First-principles data

r²SCAN predicts that Sc3RhN (space group Cmcm) has a plasma frequency of 1.32 eV, an rms Fermi velocity ⟨v_F²⟩^(1/2) of 1.89 ×10⁵ m/s, a bulk resistivity × electron mean free path of 63.4 ×10⁻¹⁶ Ω m², a min. plasma freq. of 1.18 eV, a maximum plasma frequency of 1.51 eV and a resistivity–mean free path product along the best axis of 60.1 ×10⁻¹⁶ Ω m².
HSE06 + SOC predicts that CB electrons in cesium tetraperoxotantalate(V) (space group I-42m) has a thermoelectric power (TEP) at 900 K with doping of 1e+18 per cubic centimetre of -746 μV/K, a thermoelectric power (TEP) at 900 K with doping of 1e+19 per cubic centimetre of -548 μV/K, a thermoelectric power (TEP) at 900 K with doping of 1e+20 per cubic centimetre of -351 μV/K and a thermoelectric power (TEP) at 900 K with doping of 1e+21 per cubic centimetre of -164 μV/K.
r²SCAN predicts that Sr2MgWO6 (space group I4/m) (at 300 K) has a median free path of the heat carriers of 1.4 nm, a thermal-conductivity-weighted median phonon group velocity of 2.3 km/s and a thermal-conductivity-weighted median phonon lifetime of 0.65 ps.
HSE06 gives substitutional Cu on the Ga site in O60Ga40 glass (remark: this method missed its lab check; a learned potential made the glass; only 3 of 6 sites gave a value; often inside a band) a site-to-site standard deviation of the vertical transition level (-1 → -2) relative to the valence band maximum of 0.17 eV.
HSE06 predicts that CB electrons in PrZn3P3 (space group P63/mmc) has a thermoelectric power (TEP) at 300 K with doping of 1e+18 per cubic centimetre of -508 μV/K, a thermoelectric power (TEP) at 300 K with doping of 1e+19 per cubic centimetre of -312 μV/K, a thermoelectric power (TEP) at 300 K with doping of 1e+20 per cubic centimetre of -140 μV/K and a thermoelectric power (TEP) at 300 K with doping of 1e+21 per cubic centimetre of -40 μV/K.
PBEsol predicts that EuPb (space group P4/mmm) has a resistivity at 300 K with current parallel to a of 25 micro-ohm cm and a resistivity parallel to c at 300 K of 160 micro-ohm cm.
r²SCAN predicts that Sc2Ru5GaSi2 (space group P4/mbm) has a universal anisotropic index of 0.96.
r²SCAN predicts that Ir-193 Mossbauer data on Na6IrO6(O2) (space group P-1) has a QS(Ir) of -2.18 mm/s, a main component Vzz of the EFG tensor at Ir of -14.0 ×10²¹ V/m² and an EFG asymmetry parameter η at the Ir site of 0.22.
r2SCAN + SOC predicts that AuVSe2 (space group P63/mmc) has an orbital contribution to the V magnetic moment with spins oriented along [−0.13 0 1] of 0.005 μB, an orbital contribution to the Se magnetic moment with spins oriented along [−0.13 0 1] of 0.003 μB, an orbital contribution to the V magnetic moment with spins oriented along [1 0 0.01] of -0.010 μB and an orbital contribution to the Se magnetic moment with spins oriented along [1 0 0.01] of 0.001 μB.
r²SCAN predicts that Rh2AuGe4 (space group R-3m) has a main component Vzz of the EFG tensor at Au of -25.3 ×10²¹ V/m², an EFG asymmetry parameter η at the Au site of 0.00, a modulus of the gold nuclear quadrupole coupling e²Qq/h of 335 MHz and an Au NQR frequency ν_NQR (highest line) of 167 MHz.
r2SCAN + SOC gives Ti2Co2Au (space group P4/mbm) a magnetocrystalline anisotropy K of 3.09 MJ/m³ and a MAE of 0.66 meV per magnetic atom.
r2SCAN + SOC predicts that CaFeF6 (space group P-1) has a magnetocrystalline anisotropy K of 0.58 MJ/m³, a MAE of 0.40 meV per magnetic atom, a magnetic anisotropy field HK of 3.5 T, a magnetic hardness parameter of 2.02 and a theoretical maximum energy product of 36 kJ/m³.